Calculations on a N-for-O substitution (N_O) in monoclinic Cs2UO2Cl4 (space group C2/m) (25% N doping) with HSE yield a computed gap between filled and empty levels of 2.003 eV, a net spin moment of the cell of 1 μB and a largest spin moment on one atom of 0.588 μB. Calculations on tetragonal LiSrBi (space group P4/nmm) with HSE yield a bulk modulus of 32 GPa. Calculations on the (001) orthorhombic CoNi2 surface (space group Immm) (thickness t = 3.7 Å) with HSE (remark: doubtful: it includes the strain energy of another functional's geometry) yield a surface energy of 1.82 J/m2. Calculations on orthorhombic La4SSe5 (space group Immm) with PET-OMat-S (machine-learned potential) yield a bulk modulus of 51 GPa.